Calculated properties

Bi2SbAsSeTe5 in Pm by PBEsol+D3 (remark: doubtful: it includes the strain energy of another functional's geometry) -> energy of mixing ΔE_mix (reference states: Bi2Sb2SeTe5 and Bi2As2SeTe5, both in space group P2/m) -0.833 meV per atom